Computed values

adsorbate layer of PF₃ on NiAl(100) with Al termination, 1.0 nm² cell by harmonic free energies on r²SCAN+rVV10//rev-vdW-DF2 (remark: not checked against measurements; rough, and ignores reactions; a lower bound, as no denser layer was counted) => equilibrium adlayer density at 200 °C in 10 Pa PF₃ 3.0 per nm², equilibrium adlayer density at 300 °C in 10 Pa PF₃ 3.0 per nm², equilibrium adlayer density at 400 °C in 10 Pa PF₃ 3.0 per nm²
clean (0001) facet of Ru, tricarbonyl(trimethylenemethane)ruthenium adsorbed on a full inhibitor layer of acetylacetone (enol) (bound by Hacac → C5H7O2* + ½ H2; 2.5 per nm²), less one molecule per cell,, 1.57 nm² cell by rev-vdW-DF2//r²SCAN+rVV10 (remark: not checked against measurements; it binds more strongly between the inhibitors) => energy of molecular adsorption, with negative values meaning bound -0.64 eV
amorphous indium gallium oxide (3:1 In:Ga) with one O replaced by F by r2SCAN meta-GGA (remark: a learned potential made the glass; not checked against measurements; the sites that gave a value needn't be typical) => SD over sites of the energy of incorporation from ½F₂ into an existing oxygen vacancy (charge 0 before, +1 after, Fermi level at the conduction band edge) 0.37 eV
the aqueous cleavage of the Si-N bond of Si(NHSiH3)2(OH)-NHSiH3 (a cluster model of silicon nitride) by H2PO4⁻, 3 further explicit waters, etchant at 1 mol/L, associative path by LC-ωPBE-D3(BJ)/SMD//B3LYP-D4 (remark: this method missed its lab check; the change with temperature is unreliable; ωB97M-V's Si-N barriers are far below those from measured etch rates) => log₁₀(k_TST/s⁻¹) per bond (80 °C, [etchant] = 1 M) 3.7, log₁₀(k_TST/s⁻¹) per bond (160 °C, [etchant] = 1 M) 3.5
Al solute at the Σ13 (510)/[001] symmetrical tilt grain boundary of fcc Cu, one solute atom per 0.98 nm² by r2SCAN meta-GGA (remark: only its sign was checked against measurements) => free-surface minus interface segregation energy per solute atom (Rice-Wang, negative = embrittling), with the solute at its as-cleaved surface site 0.12 eV, change in work of separation per unit area (solute left in its as-cleaved position) 0.02 J/m2
B3 AlSb, substitutional P impurity at the Al site (PAl), neutral by HSE06 (partly with r²SCAN force constants) + T-matrix and Boltzmann transport (remark: the same calculation in r2SCAN missed its lab check; from a small supercell, whose images affect the defect strongly) => critical defect concentration for a 10% drop in κL at 300 K 1.5e+18 per cm³, critical defect concentration for a 50% drop in κL at 300 K 2.5e+19 per cm³
m-phase HfO₂ (P21/c), Si dopant at 6.25% of cation sites, non-charge-compensated O vacancies at 1.56% of O sites, stress-free, one quasi-random Hf30Si2O63 cell by HSE06 hybrid DFT (remark: not checked against measurements) => theoretical energy gap (counting any defect levels) 4.01 eV
wurtzite Ga₀.₇₅Sc₀.₂₅N alloyed with B at 2.08% of the cation sites, stress-free, one quasi-random Ga35Sc12BN48 cell by DFT (PBEsol) (remark: not checked against measurements) => a lattice parameter 3.257 Å, unit-cell parameter c 5.168 Å
Si-I, Ti in an interstitial position (Tiᵢ), in its lowest form at each charge by HSE06 hybrid DFT => formation energy relative to the unstrained crystal at -1.5% hydrostatic volume strain, charge +2, Fermi energy at the valence band edge 102 meV, formation energy relative to the unstrained crystal at +1.5% hydrostatic volume strain, charge +2, Fermi energy at the valence band edge -98 meV, formation energy relative to the unstrained crystal at -2% biaxial strain in the (001) plane, most stable orientation, defect charge +2, Fermi energy at the valence band edge 359 meV, ΔE_form (-1% strain, uniaxial stress ∥ [110], q = +2, EF at VBM, most stable orientation) 185 meV, ΔE_form (+1% strain, uniaxial stress ∥ [110], q = +2, EF at VBM, most stable orientation) 37 meV
additional Na atom in porous low-k organosilicate (SiCOH) containing two CH3 groups for every three Si, charge +1, Fermi level at mid-gap, mean over cells' lowest sites by r2SCAN meta-GGA (remark: not checked against measurements; the glass is a bond-switching model) => solution energy referenced to bulk Na -1.23 eV, E_sol (ref. free Na atom) -2.31 eV
B20 CoSi, substitutional Mo impurity at the Co site (MoCo) by DFT (PBEsol) (remark: not checked against measurements) => change in defect formation energy at -1.5% volumetric strain under hydrostatic deformation 227 meV, change in defect formation energy at +1.5% volumetric strain under hydrostatic deformation -218 meV, change in defect formation energy at -2% biaxial strain in the (001) plane 380 meV, change in defect formation energy at +2% biaxial strain in the (001) plane -342 meV, formation energy relative to the unstrained crystal at -1% strain under [100] uniaxial stress 66 meV, formation energy relative to the unstrained crystal at +1% strain under [100] uniaxial stress -63 meV
[Cr(H₂O)₆]³⁺(aq) + HPO₄²⁻(aq) ⇌ [Cr(HPO₄)(H₂O)₅]⁺(aq) + H₂O, ligand, in any protonation state: phosphate by PBE0-D3(BJ)/SMD//B3LYP-D4 with no outer waters (remark: the same calculation in ωB97M-V/SMD missed its lab check; the method's mean absolute error on like measurements is 8.8 log units) => log10 of the stability constant at 25 °C 27.3
β-Si3N4(0001) with 6.0 NH2 and 6.0 NH per nm², band of the N-H stretch of hydrogen-bonded NH bonded to two Si (the lower in wavenumber of 2 such; one mode per cell) at the reacting site after the step N-H* + SiH2I2 → N-SiH2I* + HI, 1.5 nm² cell by r²SCAN+rVV10 (remark: not checked against measurements; the product may have lower forms) => absolute IR intensity A per cell (E-field perpendicular to the surface) 84 km/mol
third transition state in the aqueous cleavage of the Si-O bond of SiF3-OSi(OH)3 (a cluster model of SiO2) by HO2⁻ (keeping its O-O bond), 3 further explicit waters, etchant at 1 mol/L, associative path; at this point: Si-O forms by ωB97M-V/SMD//B3LYP-D4 => WBI of the Si–O bond to the leaving group 0.65, intrinsic atomic orbital partial charge on the central silicon atom 1.99 e, charge of the departing O atom in the intrinsic atomic orbital basis -1.02 e, Si-O WBO (bond being formed) 0.06
amorphous InGaZnO4 with 6.9 OH per nm², reaction O-Zr(NEtMe)3* + H2O → O-Zr(NEtMe)2(OH)* + HNEtMe (co-reactant's ligand exchange; following O-H* + Zr(NEtMe)4 → O-Zr(NEtMe)3* + HNEtMe; the grafted Zr is bonded to one O and one OH of the surface), 1.16 nm² cell by HSE06-D3(BJ)//r²SCAN+rVV10 (remark: r2SCAN+rVV10 missed its lab check on barriers; a barrierless path may exist; a lower path may exist; one patch of a glass that a learned potential made) => surface reaction barrier from the adsorbed reactant, E_act 0.33 eV, ΔE‡ measured from the infinitely separated reactants -0.54 eV, reverse barrier from the adsorbed products 1.01 eV, Ea,overall incl. desorption (largest energy increase from any state to a later one) 0.55 eV
wurtzite Al₀.₇₅Sc₀.₂₅N alloyed with La at 16.7% of the cation sites, (0001) film at +3% biaxial strain, one quasi-random Al28Sc12La8N48 cell, uniform polarization reversal through the layered hexagonal structure by r2SCAN meta-GGA (remark: not checked against measurements) => polarisation switching barrier 189.9 meV per formula unit, end-point energy difference of the switching path (final minus initial) at fixed dopant arrangement -0.4 meV per formula unit, ferroelectric polarization Ps along c, half of the total reversal 2P_s 87.7 μC/cm²